First-principles data

| compound | case | method | remark | equilibrium charge state at E<sub>F</sub> = E<sub>VBM</sub> of Si [e] | stable charge state at the Si CBM [e] |
|---|---|---|---|---|---|
| interstitial H in the SiO<sub>2</sub>/Si(111) interface region | 2.5 Å on the Si side of interface 2, coordinated by 2 Si at charge +1 and by 1 Si at charge -1 | TASK | one site in one model; shallow levels aren't counted | 1 | -1 |